Crystal & Case & Method & Remark & Result \\
\hline
TS2 for Ge–Si bond cleavage in Ge(SiH$_{3}$)(OH)$_{2}$-SiH$_{3}$ (SiGe cluster model) by aqueous HF$_{2}$⁻ & 6 further explicit waters, etchant at 1 mol/L, associative path; at this point: Ge-Si breaks & B3LYP-D4/C-PCM & - & interatomic distance r(Ge-Si) for the bond to the departing group 3.533 Å; imaginary frequency magnitude 56 cm-1 \\
amorphous mixed oxide of indium, gallium and zinc in the atomic proportions 2:1:3 & Zn atom (bonded to 5 O; 3.46 Å from the defect) at an O vacancy (charge 0; the missing O was bonded to 2 In and 1 Zn; nearest metals Zn at 1.3 Å, In at 2.1 Å, In at 2.2 Å, Ga at 2.9 Å and Ga at 3.0 Å) & HSE06 on r2SCAN geometries & such values missed their lab check; a learned potential made the glass & ⁶⁷Zn quadrupole coupling C_Q (eQV_zz/h) 17.4 MHz \\
CHCO adsorbed on RuAl(110) exposing both Al and Ru atoms & - & optB88-vdW//rev-vdW-DF2 & the same calculation in rev-vdW-DF2 missed its lab check & ΔE$_{f}$ (vs. CH$_{4}$(g), H$_{2}$O(g), H$_{2}$(g)) 2.35 eV \\
gas-phase dissociation Cr(CO)5(CNMe)⁺ → Cr(CO)4(CNMe) + CO⁺ & CNMe: methyl isocyanide & ωB97M-V//ωB97X-D3(BJ) & not checked against measurements; far from the other functionals; the double hybrid and the other functionals disagree & D(0 K) 8.92 eV \\